{"formula": "Mg2SiGeAs4", "sg": "#82", "xc": "GGA-PBEsol", "elastic modulus C13 [GPa]": 49.97, "elastic modulus C33 [GPa]": 66.92, "elastic modulus C44 [GPa]": 38.49, "ν_VRH": 0.310, "longitudinal wave velocity of the polycrystalline aggregate [km/s]": 4.911, "vt (polycrystal) [km/s]": 2.578}
{"formula": "La2AgGa3", "sg": "#156", "case": "at 1.5 GPa", "xc": "HSE06", "average volume per atom [Å^3/atom]": 24}